DFT results

Calculations on the cesium bismuth selenide CsBiSe2 (R3m) with PBEsol yield a volume of 33 Å³ per atom.
With PBEsol, we obtain for InGa2SbAs4 (Pmm2) a density of states within about 0.2 eV of the Fermi level of 0.326 states/eV per atom.
With PBEsol, we obtain for Ti3Mo intermetallic (Cmmm) a bulk modulus of 144 GPa.
With r2SCAN, we obtain for HfTaB4 (P6/mmm) a lattice constant a of 3.113 Å, a lattice constant c of 6.770 Å, a density of 11.77 g/cm³ and a mean distance to the nearest neighbour of 2.021 Å.
Calculations on the lanthanum lutetium cobalt silicide La3LuCo4Si4 (I4mm) with PET-OMat-S (machine-learned potential) (remark: doubtful: the cell and its end members may not have kept one structure) yield an energy of mixing from LaCoSi and LuCoSi in the P4/nmm structure of 17.01 meV/atom.
Calculations on Sr4SiGeO8 (F222) (+0.75% shear strain between [100] and [001]) with PBEsol (remark: without LO-TO splitting) yield a top optical phonon of 862 cm⁻¹.
Calculations on chalcopyrite silver aluminum telluride (-0.8% biaxial strain in the (110) plane) with PBEsol (remark: doubtful) yield a mean electronic relative permittivity of 9.106 and a long-wavelength refractive index (mean over directions) of 3.018.
With PBEsol, we obtain for the lead gallium aluminum selenide PbGaAlSe4 (P4/nbm) an elastic constant C13 of 20.83 GPa, an elastic constant C33 of 95.44 GPa, an elastic constant C44 of 21.18 GPa, a Poisson's ratio (Hill average) of 0.272, a longitudinal speed of sound in a polycrystal of 3.362 km/s and a transverse speed of sound in a polycrystal of 1.882 km/s.
Calculations on NbCr7 intermetallic (I4/mmm) with HSE06 (remark: without LO-TO splitting) yield a top optical phonon of 366 cm⁻¹.
With HSE12, we obtain for SbScSe2Te (Cm) a calculated smallest direct gap of 1.575 eV.
With LDA, we obtain for the tungsten nitride W3N2 (R-3c) a density of states within about 0.2 eV of the Fermi level of 0.478 states/eV per atom.
Calculations on SrCaAgP (F-43m) with MACE-MPA-0 (machine-learned potential) yield a longitudinal speed of sound in a polycrystal of 3.375 km/s, a transverse speed of sound in a polycrystal of 1.624 km/s and an elastic Debye temperature of 184.2 K.
Calculations on HfMoSn intermetallic (I4mm) with PET-OMat-S (machine-learned potential) yield a bulk modulus of 143 GPa.
With HSE06, we obtain for Rh3Ir intermetallic (Pm-3m) (+3% uniaxial strain along [001]) a lowest optical phonon at the zone centre (negative if imaginary) of 149.8 cm⁻¹.
With HISS+SOC, we obtain for Na3AuI2 (I4/mmm) (remark: without LO-TO splitting) a top optical phonon of 148 cm⁻¹.
With optB86b-vdW, we obtain for Mn2NiPt9 (P-3m1) a density of states within about 0.4 eV of the Fermi level of 1.092 states/eV per atom, a spin polarisation near the Fermi level of 1.81 % and a largest spin moment on one atom of 3.632 μB.